First-principles data

crystal; system; method; remark; electric quadrupole coupling constant C_Q of the O-17 nucleus [MHz]
low-density amorphous structure of InGaZnO4 at 5.53 grams per cubic centimetre; "O atom (bonded to 2 Ga and 1 Zn; 2.49 Å from the defect) at interstitial H (charge -1; as a hydroxyl; nearest metals Ga at 2.4 Å, Zn at 2.5 Å, Zn at 2.5 Å, Zn at 2.9 Å and Ga at 3.1 Å)"; LAK on r²SCAN geometries; "such values missed their lab check; a learned potential made the glass; it may ionize in a larger cell; metals trap two of the electrons, and in HSE06 such forms are almost never as stable as charge +1; includes a lasting rearrangement of the glass"; 5.07